Computed values

Formula	Space group	Method	Shear modulus (VRH average) [GPa]	Polycrystalline Young's modulus (Hill) [GPa]	Voigt-Reuss-Hill Poisson ratio ν_VRH	Empirical Vickers hardness estimate [GPa]	Longitudinal acoustic velocity (polycrystalline average) [km/s]
monoclinic GeSi3	P2/m	DFT-LDA	60.87	149.3	0.226	9.191	7.311